{"formula": "As2 Ca3 Mg1 N2 Zn2", "sg": "Pm", "xc": "HSE06", "calculated smallest direct gap [eV]": 1.224, "median energy of the optical transitions [eV]": 4.478}
{"formula": "Ag2 Ba1 Ge1 S3 Se1", "sg": "P2₁", "case": "-3% biaxial strain in the (100) plane, other dimensions held", "xc": "HSE12", "calculated smallest direct gap [eV]": 1.890}
{"formula": "B1 GaN", "xc": "WC", "calculated smallest direct gap [eV]": 2.670, "experimental value": "GaN (wurtzite, P63mc): band gap = 3.42 eV (300 K)"}
{"formula": "KGaGeO4", "sg": "I-4", "xc": "M11-L", "calculated smallest direct gap [eV]": 4.029}